Computed values

r²SCAN+rVV10 run on trigonal Cs2KBi2Br9 in P-3m1 finished: K0 = 16 GPa
r²SCAN+rVV10 run on monoclinic La4N3 (10-1) surface in C2/m finished: surface energy σ = 0.99 J/m^2
r²SCAN+rVV10 run on tetragonal Sc4SnTe3 in I4/mmm finished: calculated VBM–CBM gap = 0.00 eV
r²SCAN run on rhombohedral Mn5Al8 (10-11) surface finished: N2 adsorption energy ΔE_ads in the molecular state from r2SCAN = -0.15 eV
HSE06 run on Sr5Bi2O2 in Ima2 finished: calculated minimum direct band gap = 1.64 eV, calculated Eg (with SOC) = 1.07 eV
r²SCAN run on tetragonal ordered FeGe0.5Si0.5 in P4/mmm finished: shear modulus μ = 85 GPa, Young's modulus of elasticity = 228 GPa
r²SCAN+rVV10 run on monoclinic Bi8Ge7NbTe20 in Cm finished: ΔHf = -0.15 eV atom⁻¹
GGA-PBEsol run on LiPdSb in P63/mmc, (11-24) surface finished: surface energy σ = 0.72 J/m^2
r²SCAN+U run on triclinic Mg3Mn5O4(BO3)4 in P1 (remark: the magnetic order is undecided) finished: largest local moment = 4.08 Bohr magnetons, magnetization = 0.21 T, energy gain of the FM state over the most stable alternative spin configuration = -23 meV per magnetic atom
HSEsol run on Be7CdSn8Sb16 in I-4 finished: crystallographic density Dx = 5.71 g/cm^3, signed distance to the hull of all other phases (positive above) = 11 meV atom⁻¹
RPBE run on orthorhombic FeNi2 (110) surface in Immm, slab: large finished: oxygen adsorption energy calculated with the RPBE functional = 0.036 eV
r²SCAN run on tetragonal BiCu3Se4 in I-42m finished: ΔHf = -0.23 eV atom⁻¹
r²SCAN+rVV10 run on monoclinic Ba2Cu2ThTe5 in C2/m finished: atomic volume = 31.7 Å^3/atom
r²SCAN+rVV10 run on Si3As4 in P-43m finished: hydrogenic donor ionization energy ED = 23.2 meV, donor Bohr radius = 20.9 Å, static relative permittivity εr screening a point charge = 14.6
r²SCAN run on monoclinic Y6Ir2O (100) surface in C2/m, slab: large finished: r²SCAN adsorption energy of H = -1.113 eV, DFT-r2SCAN CO adsorption energy = -2.59 eV, r2SCAN adsorption energy of H relative to that of CO = 1.47 eV
r²SCAN+U run on rhombohedral MnGe(BO3)2 in R-3 finished: lowest antisite pair formation energy = 3.21 eV
r²SCAN run on Ti3Co5B2 in P4/mbm, (110) surface finished: surface energy σ = 2.92 J/m^2
r²SCAN0 run on hexagonal LuYO3 in P63/mmc finished: ΔHf = -3.83 eV atom⁻¹
r²SCAN run on orthorhombic LaPd2Ga in Pna21 finished: shear modulus μ = 27 GPa, Young's modulus of elasticity = 74 GPa
HSE06 (on a learned potential's structures, which DFT didn't relax again where its forces were small, with any size correction from that potential's own relaxations, and in HSE06's lattice) run on hexagonal Y3InN2 in P63/mmc finished: lowest barrier to long-range interstitial Cu migration with the HSE06 hybrid functional = 0.762 eV
r²SCAN, against HSE06's band edges run on monoclinic LiNb3O8 in P21/c, As incorporated on the O sublattice finished: photon energy ħω_max at the maximum of the defect emission band = 2.79 eV, classical capture barrier = 3.22 eV
r²SCAN run on trigonal Ba3Sc2WO9 (01-11) surface in P-3m1, on: cation finished: energy of adsorption of NH3 at a metal or metalloid ion site = -1.04 eV
r²SCAN+rVV10 run on monoclinic ordered MgSnSb1.5P0.5 in C2 finished: magnetization M = 0.00 μB/atom
r²SCANh run on monoclinic Ba12Sr4Ti15GeO48 in Cm finished: calculated VBM–CBM gap = 3.55 eV